When Be on Al's site next to a vacancy of N in wurtzite AlN [P63mc] (charge +2, Cs symmetry, atom: the defect's Be, with 3 N as neighbours) is calculated with r²SCAN, the single-atom (Einstein) wavenumber (stiffest axis, with all other atoms held) is 690 cm-1, the single-atom (Einstein) wavenumber (middle axis, with all other atoms held) is 671 cm-1, the single-atom (Einstein) wavenumber (softest axis, with all other atoms held) is 556 cm-1 and the single-atom (Einstein) wavenumber (stiffest axis, with all other atoms held, 72-site cell, one k-point) is 690 cm-1.
When Na on Cd's site next to a vacancy of Te in zinc-blende CdTe [F-43m] (charge -1, atom: Te with 3 Cd at 2.80 Å and 1 Na at 3.04 Å, 3.0 Å from the defect) is calculated with PBEsol ΔSCF on r2SCAN geometries (remark: such values missed their lab check, which had only other elements), the core-level Te 3d binding-energy shift (relative to the perfect crystal) is -0.60 eV.
We ran HSE06-D3(BJ)//r2SCAN+rVV10 on the reaction O-H* + (O)2InMe* → (O)3In* + CH4 (later ligand exchange; following O-H* + InMe3 → O-InMe2* + CH4 and then O-H* + O-InMe2* → (O)2InMe* + CH4; the grafted In is bonded to three O of the surface) on hydroxylated bixbyite In2O3(111), with 3.4 bridging OH per nm² (1.78 nm² cell) (remark: not checked against measurements; charge probably enters the slab's conduction band, so it's sensitive to the k-mesh and method; may be largely strain) and found that its desorption energy of the gaseous product is 0.27 eV.
We ran r2SCAN on HSE06 geometries on Sn_Mg in magnesium oxide (MgO) (charge +1, spin 1/2, about Oh symmetry, nucleus: O with 5 Mg at 2.07 to 2.16 Å and 1 Sn at 2.18 Å, 2.18 Å from the atom with the most spin, mean of 6 alike) (remark: this charge is never the stable one; in a test radical the isotropic part was over 25% off the all-electron value) and found that its isotropic ¹⁷O hyperfine coupling a is -120 MHz and its axial ¹⁷O hyperfine coupling b (A∥ = a + 2b) is -13.9 MHz.
We ran HISS on W on In's site next to a vacancy of Zn in InGaZnO4 [P2/m] (with its cations ordered, on the In site with 6 O neighbours at a mean 2.19 Å, net spin 1 μB at charge +2 and 0 μB at charge +1) (remark: such values missed their lab check) and found that its relaxation energy (charge +2, from the geometry of charge +1) is 1.43 eV, its Huang Rhys factor (charge +2, from the geometry of charge +1) is 54, its effective phonon energy (charge +2, along the +2/+1 configuration coordinate) is 23 meV, its relaxation energy (charge +1, from the geometry of charge +2) is 1.64 eV, its Huang Rhys factor (charge +1, from the geometry of charge +2) is 47 and its effective phonon energy (charge +1, along the +2/+1 configuration coordinate) is 32 meV.
We ran r2SCAN on r2SCAN+rVV10 geometries on an O atom (in C6H18N3O3Ti; bonded to 2 O) of the adsorbed product of the step O-Ti(NMe2)3* + O3 → O-Ti(NMe2)2(NMeCH2-OOOH)* (earlier: Ti(NMe2)4 binds at O-H and loses NMe2 as HNMe2) on hydroxylated anatase TiO2(001), with 4.7 terminal OH per nm² (coverage 0.78 per nm²) (remark: the real surface's full reconstruction is left out; the product may have lower forms; less sure, as electrons probably drifted into a level that the hole pulls down) and found that its Bader charge of O (with the core hole, counting its charge) is 0.01 e and its adsorbate's gain of Bader electrons with the core hole (which overstates the charge transfer) is 0.15.
When the reaction Ta(CH3)3Cl2* + Si* → Ta(CH3)3Cl* + SiCl* on Si-terminated TaSi2(10-12) precovered with 11.8 Si per nm² (1.53 nm² cell) is calculated with optB88-vdW//rev-vdW-DF2 (remark: the same calculation in rev-vdW-DF2 missed its lab check on clean surfaces' barriers; the surface itself rearranges; the saddle has no imaginary mode on a rigid slab; the barrier may be too low, as DFT didn't follow the whole path; DFT didn't follow the whole path), the activation barrier from the separately adsorbed reactants is 1.34 eV.
When the band of the bend of CH bonded to two C and Ru (mixed with the C-C stretch of CH bonded to two C and Ru; wag of CH2 bonded to two C; the highest in wavenumber of 7 such; 2 modes per cell) at the reacting site after the step Ru(chd)(CO)3 → Ru(chd)(CO)2* + CO (chd = 1,3-cyclohexadiene) on hydroxylated α-Al2O3(0001) (15.3 bridging OH/nm²) (1.4 nm² cell) is calculated with r2SCAN+rVV10 (remark: such values missed their lab check in r2SCAN+rVV10; the product may have lower forms), the harmonic wavenumber (intensity-weighted mean) is 1427 cm-1.
We ran GGA-PBEsol on Ni randomly substituted for Al in scandium trialuminide (Al3Sc) [Pm-3m] (12.0 per 100 lattice sites, or 16% of the Al sites) and found that its typical distance from Ni to the nearest Ni is 2.92 Å, its typical distance from Ni to the nearest Sc is 2.79 Å, its typical distance from Ni to the nearest Al is 2.64 Å, its typical distance from Sc to the nearest Sc is 3.96 Å, its typical distance from Sc to the nearest Al is 2.79 Å and its typical distance from Al to the nearest Al is 2.74 Å.
When Al diffusion along the coincidence interface of Cu(001) with TiN(001) (matched at 13:9 surface cells, rotated by 33.7°, TiN strained by 1.5% and 1.5%) is calculated with r²SCAN (remark: this method missed its lab check; an idealized interface), the energy of the substitutional Al above the most stable state of Al there is 0.00 eV, the energy of the pair of substitutional Al and a vacancy on Cu sites above the most stable state of Al there is 0.31 eV and the energy of the Al interstitial or interstitialcy above the most stable state of Al there is 0.47 eV.
We ran PBEsol on r2SCAN geometries on vacancy-mediated sodium diffusion in purple plague (AuAl2) [Fm-3m] (on Al's site, paired with a vacancy of Al) (remark: not checked against measurements) and found that its solute-vacancy binding energy (positive if they attract) is 0.28 eV.
When the In_Si–Se_Si pair in silicon (Si) (charge 0, spin 1/2, about C3v symmetry, nucleus: Si with 4 Si at 2.35 to 2.36 Å, 3.86 Å from the atom with the most spin, mean of 3 alike) is calculated with PBEsol on HSE06 geometries (remark: probably depends on the cell's size; the isotropic part lacks core polarization), the isotropic ²⁹Si hyperfine coupling a is -10.6 MHz and the axial ²⁹Si hyperfine coupling b (A∥ = a + 2b) is -0.61 MHz.